PBEsol ΔSCF on HSE06 geometries run on Si3N4 on polar Al0.25Ga0.75N surfaces, N atom (bonded to 2 Al at 1.76 to 1.83 Å and 1 Ga at 1.89 Å; 2.8 Å from the defect's centre; 1.2 Å into the Al0.25Ga0.75N from the interface at the N face (000-1) of Al0.25Ga0.75N) at an N vacancy (charge +3; 3.3 Å into the Al0.25Ga0.75N from the interface at the N face (000-1) of Al0.25Ga0.75N) in a stack (remark: atoms' shifts narrowly missed their lab check; one small model of the interface) finished: N 1s CLS, final-state term (zero at the mean line inside defect-free Al0.25Ga0.75N) = -0.10 eV
PBEsol ΔSCF on HSE06 geometries run on Al2O3 on (0001) GaN, N atom (bonded to 3 Ga at 1.84 to 1.87 Å; 2.0 Å from the defect's centre; 4.2 Å into the GaN from the interface at the Ga face (0001) of GaN) at a Ga vacancy (charge +2; spin moment 1 μB; 3.4 Å into the GaN from the interface at the Ga face (0001) of GaN) in a stack (remark: atoms' shifts narrowly missed their lab check; one small model of the interface; the glass has partly ordered; includes a wider rearrangement of the stack; atoms move off their sites) finished: final-state contribution to the N 1s core-level shift relative to the same atom without the defect = -0.15 eV